Computed values

With HSE06 on r2SCAN+rVV10 geometries, we obtain for a substrate-free HfO2 film with a thickness of 6 cation layers, cut parallel to the (100) plane of the polar Pca21 crystal (c as the polar axis, biaxial strain of -3%, no adsorbates) (remark: not checked against measurements; the k-mesh can miss a band edge) an electron affinity (from the bulk band edge, mean of both faces) of 2.94 eV.
Calculations on a substrate-free Hf0.5Zr0.5O2 film with a thickness of 6 cation layers, cut parallel to the (100) plane of the polar Pca21 crystal (polar c axis, layer-by-layer Hf/Zr ordering, 2 adsorbed NH3 per face per 26 Å² surface unit cell) with HSE06 on r2SCAN+rVV10 geometries (remark: not checked against measurements; sensitive to the arrangement of H; the k-mesh can miss a band edge) yield an electron affinity (from the bulk band edge, polarization's positive face) of -0.80 eV and an electron affinity (from the bulk band edge, polarization's negative face) of -0.08 eV.
Calculations on a substrate-free ZrO2 film 2 cation layers thick, cut parallel to the (-111) plane of the monoclinic P21/c crystal (in-plane cell optimized, areas taken as A_0 (as cut), no surface passivation) with one-shot HSE06 on r2SCAN+rVV10 orbitals and geometries (remark: not checked against measurements; the k-mesh can miss a band edge) yield an electron affinity (from the bulk band edge, mean of both faces) of 2.55 eV.